Simulation summary

When bare GaN(10-10) following fluorine adsorption, 18.3 × 10¹⁴ cm⁻² F added (A = 0.99 nm² per surface cell) is calculated with r2SCAN+rVV10 (remark: a rebuilt layer, which a real surface needn't reach; from a provisional projection), the mean pre-modification ICOHP of the unbroken back bonds to N for a lifted surface Ga atom that binds 4 added F is -7.83 eV and the mean post-modification ICOHP of the unbroken back bonds to nitrogen for a lifted surface gallium atom bonded to 4 of the added fluorine atoms is -6.16 eV.

When the aqueous cleavage of the In-O bond of [In(OH)3-OSi(OH)3]⁻ (a cluster model of a silicate of In) by water (pure-water hydrolysis, 3 explicit water molecules added) is calculated with r2SCAN-D4/SMD//B3LYP-D4 (remark: this method missed its lab check; the change with temperature is unreliable; the metal has fewer neighbors than in many solids, so may react far more easily than its film; the metal may hold too few waters; ωB97M-V's barriers on metals are below measured ones; forms with a further bridge, which can be much lower, were left out), the decadic logarithm of the Eyring–Polanyi rate per bond in s⁻¹ at 80 °C in neat water is 9.3 and the decadic logarithm of the Eyring–Polanyi rate per bond in s⁻¹ at 160 °C in neat water is 8.6.

We ran scalar-relativistic ωB97M-V on the isolated neutral Tc–Ir diatomic system (lowest state found, classical two-body scattering using the repulsive portion of V(R), COM collision energy) (remark: not checked against measurements) and found that its diffusion cross-section Q⁽¹⁾ at E = 100 eV is 4.81 Å², its diffusion cross-section Q⁽¹⁾ at E = 300 eV is 3.30 Å², its diffusion cross-section Q⁽¹⁾ at E = 1000 eV is 1.98 Å² and its diffusion cross-section Q⁽¹⁾ at E = 3000 eV is 1.12 Å².

When W at an interstitial site (W_{i}) in monoclinic hafnium oxide is calculated with r2SCAN with HSE06 band edges (remark: a lower state may be missing; an unsure finite-size correction), the ZPL (h⁺ capture at q = +2) is 3.03 eV, the lattice reorganization energy λ (h⁺ capture, initial q = +2) is 0.86 eV, the mean phonon energy E_ph for capture of a hole by the +2 charge state is 59 meV, the Huang–Rhys factor (lower bound) for hole capture in the +2 charge state is 14.6, the classical hole capture barrier from the configuration coordinate diagram (initial charge +2) is 1.36 eV and the FWHM at 300 K of the luminescence from hole capture by a centre of charge +2 is 0.59 eV.